one Hf atom on free-standing pristine monolayer 1T-HfS2, at the transition state for passing through / r2SCAN+rVV10 (remark: the spin state depends on the k-mesh) / site-projected moment of Hf (Hirshfeld scheme): 0.17 Bohr magnetons / net spin moment: 2 Bohr magnetons